DFT results

With r²SCAN+rVV10, we obtain for AgMg(110) on top of rhombohedral oxyfluoride-type YOF(0001) (remark: this method failed a lab check: a work of adhesion's change between two substrates) a reversible work per unit area to separate the interface into two free surfaces of 0.51 J m⁻², a Wad (capped at 2γ_metal) of 0.51 J m⁻² and a θc of 122 °.
With r²SCAN+rVV10 with HSE06 band edges, we obtain for a film of cubic CdTe(100) on orthorhombic YCuS2(100) a valence band offset ΔEv (positive if lower in YCuS2) of 0.64 eV and a conduction band offset ΔEc (positive if lower in YCuS2) of -0.72 eV.
Calculations on Fm-3m NaI(100) on F-43m CdSe(110) with r²SCAN+rVV10 yield a work per unit area to separate the interface into two free surfaces of 0.19 J m⁻², a minimum interfacial distance of 3.08 Å and an interface dipole potential of -0.66 eV.
Calculations on SiH on MoS2 with r²SCAN+rVV10 with HSE06 band edges (remark: this method failed a lab check: barrier for holes) yield a valence band offset ΔEv (positive if lower in SiH) of -0.702 eV.
Calculations on cubic Pt(100)/orthorhombic FeAs2(101) with r²SCAN+rVV10 with HSE06 band edges (remark: this method failed a lab check: a barrier's change between two metals on one substrate) yield an n-type Schottky barrier of 0.80 eV and a p-type Schottky barrier of 0.52 eV.
Calculations on a film of cubic BAs(100) on tetragonal Ba2SnO4(001) with r²SCAN+rVV10 with HSE06 band edges yield a valence band offset ΔEv (positive if lower in Ba2SnO4) of 3.89 eV and a conduction band offset ΔEc (positive if lower in Ba2SnO4) of 1.22 eV.
Calculations on tetragonal Ta3B2(100) grown on cubic CdTe(110) with r²SCAN+rVV10 yield a minimum interfacial distance of 2.57 Å and an interface dipole potential of -0.25 eV.
With a dielectric-dependent hybrid + spin-orbit coupling, we obtain for SrHfO3/PbHfO3 on LaInO3(001) (remark: this method failed a lab check: barrier for electrons) a conduction band offset ΔEc (positive if lower in SrHfO3) of -1.862 eV.
Calculations on BaSi on Si(111), with segregated Se with r²SCAN with HSE06 band edges (remark: this method failed its lab check) yield an n-type Schottky barrier of 0.58 eV and a p-type Schottky barrier of 0.54 eV.
With r²SCAN+rVV10, we obtain for rhombohedral Bi(0001) grown on tetragonal SnO(001) a minimum interfacial distance of 3.61 Å and an interface dipole potential of 0.07 eV.
Calculations on monolayer Sb2Te3 on Rh(110) with r²SCAN+rVV10 (remark: the sheet didn't stay whole) yield a work of separation without relaxation of 3.758 J m⁻², an interlayer distance of 1.501 Å, a contact work function of 4.558 eV and a vacuum level change (sheet-covered minus bare surface) of -0.106 eV.
Calculations on the MoIr/c-BN(110) interface with r²SCAN with HSE06 band edges (remark: this method failed its lab check) yield an n-type Schottky barrier of 3.14 eV and a p-type Schottky barrier of 2.64 eV.